{"formula": "Si–Si bond scission by HF₂⁻ in water for the silicon model cluster SiHF₂–SiH₃", "case": "3 extra explicit H2O, [etchant] = 1 M, associative pathway", "xc": "ωB97M-V/SMD//B3LYP-D4", "remark": "this method missed its lab check", "relative Gibbs energy of the pre-reactive complex (25 °C, separated reactants as zero) [kJ/mol]": 11.8, "free energy of the Si–F bond-forming transition state TS1 relative to the isolated reactants at 25 °C [kJ/mol]": 12.2, "Gibbs energy change from the separated reactants to the first intermediate (adduct) at 25 °C [kJ/mol]": -8.2, "Gibbs energy change from the separated reactants to transition state 2 (formation of the Si–F bond accompanied by hydrogen transfer) at 25 °C [kJ/mol]": 22.8, "relative Gibbs energy of the adduct INT2 (25 °C, separated reactants as zero) [kJ/mol]": 20.4, "Gibbs energy of the third transition state relative to the separated reactants (Si-Si breaks, 25 °C) [kJ/mol]": 54.0}
{"formula": "cleavage of the Si–O bond in Si(OH)₃-OH by aqueous HF₂⁻", "case": "1 further explicit water, etchant at 1 mol/L, associative path", "xc": "ωB97M-V/C-PCM//B3LYP-D4", "remark": "this method missed its lab check; with so few waters the separated reactants lie too high, so the etchant seems too reactive", "relative Gibbs energy of the pre-reactive complex (25 °C, separated reactants as zero) [kJ/mol]": 4.9, "free energy of the Si–F bond-forming transition state TS1 relative to the isolated reactants at 25 °C [kJ/mol]": 37.6, "Gibbs free energy of the intermediate (adduct) relative to the separated reactants at 25 °C [kJ/mol]": 22.9, "ΔG(separated reactants → TS2) for Si–O bond cleavage with transfer of hydrogen at 25 °C [kJ/mol]": 29.1, "product-complex free energy at 25 °C, referenced to the free reactants [kJ/mol]": -3.5}
{"formula": "Si–C bond cleavage by aqueous HF₂⁻ in the low-k organosilicate cluster model SiF₃-CH₃", "case": "1 further explicit water, etchant at 1 mol/L, associative path", "xc": "r2SCAN-D4/SMD//B3LYP-D4", "remark": "this method missed its lab check; with so few waters the separated reactants lie too high, so the etchant seems too reactive", "relative Gibbs energy of the pre-reactive complex (25 °C, separated reactants as zero) [kJ/mol]": 25.6, "Gibbs free energy difference ΔG at 25 °C of transition state 1 (Si-F formation accompanied by H transfer) with respect to the sum of the isolated reactants [kJ/mol]": 28.0, "Gibbs free energy of the intermediate (adduct) relative to the separated reactants at 25 °C [kJ/mol]": 3.8, "Gibbs energy of the second transition state relative to the separated reactants (Si-F forms, Si-C breaks and 2 H transfers, 25 °C) [kJ/mol]": 107.5, "product-complex free energy at 25 °C, referenced to the free reactants [kJ/mol]": -119.9}
{"formula": "aqueous cleavage of the Si-N bond of SiH(NH2)2-NHSiH3 (a cluster model of hydrogen-rich nitride or polysilazane) by F⁻", "case": "3 extra explicit H2O, [etchant] = 1 M, associative pathway", "xc": "ωB97M-V/SMD//B3LYP-D4", "remark": "this method missed its lab check", "relative Gibbs energy of the pre-reactive complex (25 °C, separated reactants as zero) [kJ/mol]": 26.9, "free energy of the Si–F bond-forming transition state TS1 relative to the isolated reactants at 25 °C [kJ/mol]": 50.5, "Gibbs energy change from the separated reactants to the first intermediate (adduct) at 25 °C [kJ/mol]": 35.2, "ΔG of TS2 vs. separated reactants (H transfer, 25 °C) [kJ/mol]": 66.4, "relative Gibbs energy of the adduct INT2 (25 °C, separated reactants as zero) [kJ/mol]": 64.7, "TS3 free energy vs. free reactants (Si-N bond rupture, 25 °C) [kJ/mol]": 69.1}
{"formula": "hydrolysis of the Si-Si bond in SiH(OH)₂-SiH₃ (a cluster model of silicon) in aqueous solution", "case": "microsolvated by 3 additional waters, in pure water, direct adduct-free channel", "xc": "DLPNO-CCSD(T)/CBS//B3LYP-D4 plus ωB97M-V/SMD solvation", "remark": "this method missed its lab check", "relative Gibbs energy of the pre-reactive complex (25 °C, separated reactants as zero) [kJ/mol]": 11.0, "ΔG‡ relative to separated reactants at 25 °C (TS1: Si–O forming, Si–Si breaking, H transfer) [kJ/mol]": 106.9, "free energy at 25 °C of the bond-cleaved intermediate with a new group on the centre, relative to the isolated reactants [kJ/mol]": 84.4, "product-complex free energy at 25 °C, referenced to the free reactants [kJ/mol]": -99.6}
{"formula": "aqueous cleavage of the Si-C bond of SiF-CH2 at a corner of the cage Si4(CH2)6, whose other corners bear H (a cluster model of SiC) by HF2⁻", "case": "3 extra explicit H2O, [etchant] = 1 M, associative pathway", "xc": "LC-ωPBE-D3(BJ)/SMD//B3LYP-D4", "remark": "this method missed its lab check", "relative Gibbs energy of the pre-reactive complex (25 °C, separated reactants as zero) [kJ/mol]": 31.2, "free energy of the Si–F bond-forming transition state TS1 relative to the isolated reactants at 25 °C [kJ/mol]": 111.0, "Gibbs free energy of the intermediate (adduct) relative to the separated reactants at 25 °C [kJ/mol]": 107.7, "Gibbs free energy of TS2 (Si–C bond cleavage with H transfer) relative to the separated reactants at 25 °C [kJ/mol]": 177.6, "product-complex free energy at 25 °C, referenced to the free reactants [kJ/mol]": -30.8}
{"formula": "Ge–O bond cleavage in Ge(OH)₃-OSiH₃, a cluster model of oxidized SiGe, via acidic hydrolysis with H₃O⁺ in aqueous solution", "case": "3 extra explicit H2O, [etchant] = 1 M, associative pathway", "xc": "ωB97M-V/SMD//B3LYP-D4", "remark": "this method missed its lab check; probably too high, as the hydronium must stay beside the bond", "relative Gibbs energy of the pre-reactive complex (25 °C, separated reactants as zero) [kJ/mol]": 29.9, "free energy of the Ge–O bond-forming transition state TS1 relative to the isolated reactants at 25 °C [kJ/mol]": 49.3, "Gibbs energy change from the separated reactants to the first intermediate (adduct) at 25 °C [kJ/mol]": 46.2, "relative Gibbs energy of the adduct INT2 (25 °C, separated reactants as zero) [kJ/mol]": 56.4, "free energy of the third transition state (Ge-O bond breaking with hydrogen transfer) with respect to the isolated reactants at 25 °C [kJ/mol]": 59.4, "product-complex free energy at 25 °C, referenced to the free reactants [kJ/mol]": 47.3}
{"formula": "aqueous cleavage of the Si-N bond of SiH-NH at a corner of the cage Si4(NH)6, whose other corners bear H (a cluster model of silicon nitride) by acid hydrolysis with H3O⁺", "case": "3 extra explicit H2O, [etchant] = 1 M, associative pathway", "xc": "ωB97M-V/C-PCM//B3LYP-D4", "remark": "this method missed its lab check", "relative Gibbs energy of the pre-reactive complex (25 °C, separated reactants as zero) [kJ/mol]": -11.2, "Gibbs energy change from the separated reactants to the first intermediate (adduct) at 25 °C [kJ/mol]": -21.8, "ΔG(separated reactants → TS2) for Si–N bond cleavage with transfer of hydrogen at 25 °C [kJ/mol]": -32.8, "product-complex free energy at 25 °C, referenced to the free reactants [kJ/mol]": -121.4}